Computed values

## GeSiO$_4$ (space group Cmmm), Ga-on-Ge substitution, in-plane biaxial strain of +1.6%, (001)-oriented ({001} in the tetragonal setting), 1 of 4 sites doped
GGA-PBE results
computed widest gap near the Fermi level: 2.733 eV
computed gap between filled and empty levels: 0.000 eV

## ZnCdS2 (space group P-4m2)
PET-OMat-S (machine-learned potential) results
volume: 23 Å³/atom

## Mg$_2$Zn$_3$O$_5$ (space group R3m), neutral Zn vacancy (site 2 of 3), 30-atom cell, μ$_i$ = μ$_i$(pure element)
GGA-PBE results
formation energy: 5.3 eV

## Hg$_2$SeTe(11$\bar{2}$0) surface (space group P3m1), slab thickness = 4.6 Å
HSE results
computed band gap: 2.2 eV

## MnCoSb$_4$ (space group P2/m)
MACE-MPA-0 (machine-learned potential) results
formation energy: -0.1 eV/atom

## Zn$_4$S$_3$Te (space group P3m1)
Stillinger-Weber (force field) results
bulk modulus: 107 GPa

## GeSi$_2$N$_4$ (space group R3m), Al-on-Si substitution (6-fold site), substitution level 1/8
DFT-LDA results
lattice constant a: 5.558 Å
lattice constant c: 13.73 Å
mean distance from the doped site to its 6 nearest neighbours: 1.955 Å
change in volume per atom: 1.045 %

## MoSSe (space group Cm), I substituting for S (site 4 of 4), 1 in 8
MACE-MPA-0+D3(BJ) (machine-learned potential) results
substitution energy: 1.2 eV